rev-vdW-DF2//r2SCAN+rVV10 run on pristine Co(0001), reaction CoCp2 → C10H9Co* + H* (by C-H scission; CoCp2 = bis(cyclopentadienyl)cobalt) at a full inhibitor layer of acetic acid (bound by AcOH → C2H3O2* + ½ H2; 6.8 per nm²), 1.47 nm² surface unit cell (remark: not checked against measurements; an unconfirmed saddle; its electronic state is in doubt; the inhibitors move aside, over an unknown barrier) finished: saddle-point energy relative to the isolated reactants = 2.33 eV, activation barrier from the adsorbed state = 2.61 eV, shift of the transition-state energy by the inhibitor, inhibited less uninhibited surface, each at its best site = 3.38 eV
r2SCAN+rVV10 run on pristine W(110), reaction C5H14NSi* + H2 → SiMe3(NMe2) + H* at a full inhibitor layer of (dimethylamino)trimethylsilane (bound by SiMe3(NMe2) → SiC5H14N* + ½ H2; 2.0 per nm²), 1.48 nm² surface unit cell (remark: this method missed its lab check on layers' densities and losses) finished: adsorbed-product state energy with respect to the isolated reactants = -0.57 eV, overall energy change of reaction from isolated reactants to isolated products = 0.50 eV, energy required to desorb the gaseous product = 1.07 eV
HSE06-D3(BJ)//r2SCAN+rVV10 run on O-MoOF3*-bearing amorphous HfO2 surface with 6.7 OH per nm², made by O-H* + MoOF4 → O-MoOF3* + HF, H2 adsorbed, 1.19 nm² surface unit cell (remark: not checked against measurements; one patch of a glass that a learned potential made; the precursor's own reaction is doubtful) finished: adsorption energy for molecular (undissociated) adsorption, negative if favorable = -0.11 eV
rev-vdW-DF2//r2SCAN+rVV10 run on hydroxylated wurtzite ZnO(0001) (5.6 bridging OH/nm²), reaction [C6H5N]H* + Hf(NMe2)4 → [C6H5N]Hf(NMe2)3* + HNMe2 (Hf(NMe2)4 = tetrakis(dimethylamido)hafnium) at a full inhibitor layer of aniline (bound by aniline + OH* → C6H6N* + H2O; 4.9 per nm²), 1.44 nm² surface unit cell (remark: not checked against measurements; from a constrained structure, not a true saddle; the polar slab has an unscreened field) finished: saddle-point energy relative to the isolated reactants = 7.11 eV, activation barrier from the adsorbed state = 7.70 eV
r2SCAN+rVV10 run on amorphous Al2O3 with no terminating surface groups, tetrakis(tert-butoxo)hafnium adsorbed, 1.11 nm² surface unit cell (remark: crowded by its periodic images; one patch of a glass that a learned potential made) finished: minimum Hf(molecule)–O(surface) distance = 2.05 angstrom, minimum O(molecule)–Al(surface) distance = 1.82 angstrom, max. Δd/d_0 of the molecule's Hf-O bonds on adsorption = 14 %, Bader net charge of the adsorbate = -0.15 e
transition-state theory on rev-vdW-DF2//r2SCAN+rVV10 run on amorphous Ta2O5 with 4.7 OH per nm², carrying the product of Ru(PhEt)(Et-chd) → RuC8H12* + C8H10* (and then C8H10 leaves to the gas), reaction Ru(Et-chd)* + H2 → Ru(H2)* + Et-chd (with the co-reactant's H-H bond parted), 10 Pa gas pressure, 1.27 nm² cell (remark: not checked against measurements; a barrierless path may exist; a higher saddle may lie on the way; a lower path may exist; one patch of a glass that a learned potential made; the precursor's own reaction is doubtful; the slab has a lower form) finished: log10 of the reactive uptake coefficient at 250 °C = -15.3
r2SCAN+rVV10 run on (0001) surface of ruthenium with all fcc hollow sites occupied by hydrogen atoms, reaction Hf(MeCp)2Me(OMe) → C14H19HfO* + H* (by C-H scission; Hf(MeCp)2Me(OMe) = methoxo(methyl)bis(methylcyclopentadienyl)hafnium), 1.01 nm² surface unit cell (remark: this method missed its lab check on barriers; crowded by its periodic images) finished: activation barrier from the adsorbed state = 1.62 eV
transition-state theory on optB88-vdW//r2SCAN+rVV10 run on amorphous WO3 with 4.1 OH per nm² (a model of tungsten's native oxide), carrying the product of Ru(PhEt)(Et-chd) → Ru(PhEt)* + Et-chd, reaction Ru(PhEt)* + H2 → Ru(H2)* + PhEt, 1.46 nm² cell, gas at 10 Pa (remark: not checked against measurements; a lower path may exist; a spin crossing wasn't calculated; its electronic state is in doubt; one patch of a glass that a learned potential made; the adsorbed product is no minimum; the precursor's own reaction is doubtful; the products lie above the transition state; the saddle covers only an earlier part of the step) finished: log10 of the net rate per site in s⁻¹ at 150 °C, ignoring competing reactions = -17.8, log10 of the net rate per site in s⁻¹ at 250 °C, ignoring competing reactions = -12.9, log10 of the net rate per site in s⁻¹ at 350 °C, ignoring competing reactions = -9.5, log10 of the net rate per site in s⁻¹ at 450 °C, ignoring competing reactions = -7.1
rev-vdW-DF2//r2SCAN+rVV10 run on methylated amorphous SiO2 (a model of SiOCH), with 2.8 Si-CH3 and 1.4 OH per nm², carrying the product of Mo(CO)6 → Mo(CO)5* + CO, reaction Mo(CO)5* + H2 → Mo(CO)5(H2) (which leaves the surface), 1.45 nm² surface unit cell (remark: not checked against measurements; one patch of a glass that a learned potential made; the slab may have a lower form) finished: activation barrier from the adsorbed state = 0.46 eV, saddle-point energy relative to the isolated reactants = 0.36 eV, adsorbed-product state energy with respect to the isolated reactants = -0.07 eV, overall energy change of reaction from isolated reactants to isolated products = 0.37 eV, energy required to desorb the gaseous product = 0.44 eV
rev-vdW-DF2//r2SCAN+rVV10 run on pristine Cu(111), tricarbonyl(trimethylenemethane)ruthenium adsorbed on a full inhibitor layer of thiophene (bound by thiophene → C4H3S* + ½ H2; 4.7 per nm²), 1.48 nm² surface unit cell (remark: not checked against measurements) finished: adsorption energy for molecular (undissociated) adsorption, negative if favorable = -0.45 eV
optB88-vdW//r2SCAN+rVV10 run on a-TiO2/O-Mo(PhEt)(PhEt·H)* with 4.1 OH nm⁻², formed via O-H* + Mo(PhEt)2 → O-Mo(PhEt)(PhEt·H)*, reaction Mo(PhEt)(PhEt·H)* + H2 → Mo(PhEt·H)(H2)* + PhEt (with the co-reactant's H-H bond parted), 1.46 nm² surface unit cell (remark: not checked against measurements; a higher saddle may lie on the way; a lower path may exist; an unconfirmed saddle; its electronic state is in doubt; one patch of a glass that a learned potential made; the precursor's own reaction is doubtful) finished: activation barrier from the adsorbed state = 1.33 eV, saddle-point energy relative to the isolated reactants = 1.21 eV
r2SCAN+rVV10 run on bare TiN(100) slab, reaction AlHMe2 → C2H6Al* + H* (by C-H scission, on the surface's metal atoms; AlHMe2 = hydridodimethylaluminium) at a full inhibitor layer of aniline (bound by aniline → C6H6N* + ½ H2; 4.5 per nm²), 1.78 nm² surface unit cell (remark: not checked against measurements; an unconfirmed saddle) finished: saddle-point energy relative to the isolated reactants = 1.76 eV, activation barrier from the adsorbed state = 2.35 eV, shift of the transition-state energy by the inhibitor, inhibited less uninhibited surface, each at its best site = 2.49 eV
transition-state theory on r2SCAN+rVV10 run on Si(100)-(2×1), with one H on each dimer atom, carrying the product of Ru(chd)(CO)3 → Ru(chd)(CO)2* + CO, reaction RuH(chd)(CO)2* + H2 → RuH(chd)(CO)(H2)* + CO, 10 Pa gas pressure, 1.18 nm² cell (remark: not checked against measurements; an unconfirmed saddle; other bonds change too; the saddle may be that of another motion; with estimated vibrations) finished: Arrhenius parameter E_a for the rate constant from the adsorbed state at 250 °C = 1.84 eV, log10 of the prefactor of the reaction from the adsorbed state in s⁻¹ at 250 °C = 9.8, log10 of the first-order rate constant for reaction of the adsorbed species, in s⁻¹, at 250 °C = -8.0, log10 of the rate constant of the reverse reaction in s⁻¹ at 250 °C = 10.1, log10 of the reactive uptake coefficient at 250 °C = -20.7
transition-state theory on r2SCAN+rVV10 run on Cu2O(100) with 5.6 bridging OH per nm² (a model of copper's native oxide), carrying the product of O-H* + Mo(NtBu)2(NMe2)2 → O-Mo(NtBu)2(NMe2)* + HNMe2, reaction Mo(NtBu)2(NMe2)* + H2 → MoH(NtBu)2* + HNMe2, 10 Pa gas pressure, 1.43 nm² cell (remark: not checked against measurements; a higher saddle may lie on the way; an approximate top, which may be no true saddle) finished: Arrhenius parameter E_a for the rate constant from the adsorbed state at 250 °C = 0.75 eV, log10 of the prefactor of the reaction from the adsorbed state in s⁻¹ at 250 °C = 10.5, log10 of the first-order rate constant for reaction of the adsorbed species, in s⁻¹, at 250 °C = 3.3, log10 of the rate constant of the reverse reaction in s⁻¹ at 250 °C = 6.8, log10 of the reactive uptake coefficient at 250 °C = -9.8
transition-state theory on r2SCAN+rVV10 run on bare Mo(110), H2 adsorbed on a full inhibitor layer of trimethoxy(propyl)silane (bound by Si(nPr)(OMe)3 → SiC5H13O2* + CH2O* + ½ H2; 2.0 per nm²), 1.54 nm² cell (remark: this method missed its lab check on layers' densities and losses) finished: log10 of the attempt frequency for molecular desorption in s⁻¹ at 250 °C = 11.3, base-10 logarithm of the rate constant for desorption of the intact molecule in s⁻¹ at 150 °C = 11.8, base-10 logarithm of the rate constant for desorption of the intact molecule in s⁻¹ at 250 °C = 11.7, base-10 logarithm of the rate constant for desorption of the intact molecule in s⁻¹ at 350 °C = 11.6, base-10 logarithm of the rate constant for desorption of the intact molecule in s⁻¹ at 450 °C = 11.6
transition-state theory on optB88-vdW//r2SCAN+rVV10 run on pristine Ir(111), reaction MoF6 → MoF5* + F*, 10 Pa gas pressure, 1.02 nm² cell (remark: r2SCAN+rVV10 missed its lab check on sticking probabilities; a higher saddle may lie on the way; the adsorbed molecule has a nearly broken bond; the product can fall back, so it assumes a further step that takes 1 s; the product is barely a minimum; the saddle may be that of another motion) finished: log10 of the net rate per site in s⁻¹ at 150 °C, ignoring competing reactions = -10.0, log10 of the net rate per site in s⁻¹ at 250 °C, ignoring competing reactions = -10.5, log10 of the net rate per site in s⁻¹ at 350 °C, ignoring competing reactions = -10.8, log10 of the net rate per site in s⁻¹ at 450 °C, ignoring competing reactions = -11.0
r2SCAN+rVV10 run on bare cubic TaN(100), distorted, reaction HfCl4 → HfCl3* + Cl* at a full inhibitor layer of acetic acid (bound by AcOH → C2H3O2* + ½ H2; 5.2 per nm²), 1.54 nm² cell (remark: the ideal slab's distortion is peculiar to this cell) finished: atoms-in-molecules (AIM) charge of the reacting Hf atom at the transition state = 2.51 e, atoms-in-molecules (AIM) charge of the reacting Cl atom at the transition state = -0.61 e
r2SCAN+rVV10 run on disordered RuO2/Ru(0001) with 3.8 OH nm⁻², a stand-in for ruthenium's native oxide, inhibitor layer of butylphosphonic acid (bound by BuPO3H2 + OH* → PC4H10O3* + H2O), 1.57 nm² surface unit cell (remark: this method missed its lab check on layers' densities and losses; one patch of a glass that a learned potential made; sensitive to the site) finished: saturation density of molecules, until sites are exhausted or further molecules bind over 1.5 eV more weakly than the first = 3.8 molecules per nm²
r2SCAN+rVV10 run on pristine Rh(111), reaction MoOCl4 → MoCl4* + O*, 0.99 nm² surface unit cell (remark: this method missed its lab check on barriers; a lower path may exist; r2SCAN+rVV10's magnetism here may be an artefact) finished: saddle-point energy relative to the isolated reactants = -3.21 eV
ωB97M-V//r2SCAN+rVV10 run on amorphous Si3N4 bearing 4.3 fluorine atoms and 4.3 NH groups per square nanometer, reaction RuCp2 → Ru(C5H5)* + C5H5* (opening one of the surface's Si-N bonds; RuCp2 = bis(cyclopentadienyl)ruthenium), 1.16 nm² surface unit cell (remark: r2SCAN+rVV10 missed its lab check on barriers; a higher saddle may lie on the way; crowded by its periodic images; its edge-sharing tetrahedra may be unusually reactive; one patch of a glass that a learned potential made; the saddle covers only part of the step; the slab has a lower form) finished: activation barrier from the adsorbed state = 3.13 eV, saddle-point energy relative to the isolated reactants = 2.39 eV